Calculated properties

| crystal | space group | functional | energy of formation [eV per atom] | measured |
|---|---|---|---|---|
| rock-salt LaP | Fm-3m | HSE06 hybrid DFT | -1.8 | formation enthalpy -72.2 kcal/mol (NaCl type) |
| Ga2AlAs3 | Imm2 | HSEsol | -0.5 | - |
| ScOs2Ga | Fm-3m | r2SCAN meta-GGA | -0.1 | - |
| Cs6PdGe2S8 | P-1 | rev-vdW-DF2 | -1.0 | - |
| Cu2ZnSiSe2S2 | C2 | r2SCAN meta-GGA | -0.6 | - |
| MoO2 | I4_1/a | r2SCAN meta-GGA | -2.1 | MoO2 (P21/c): formation enthalpy -588.9 kJ/mol (298 K) |
| FeSbO4 | Cmmm | r2SCAN+U | -1.7 | - |
| LaRh3O6 | Pnma | r2SCAN meta-GGA | -1.6 | - |
| YB2C2 | P4/mbm | r2SCAN meta-GGA | -0.5 | - |
| RhBe2Al4 | Cmcm | r2SCAN meta-GGA | -0.3 | - |
| V3(O2)F13 | C2 | r2SCAN+U+rVV10 | -2.5 | - |
| HfMn3Co4 | P4/mmm | r2SCAN meta-GGA | -0.2 | - |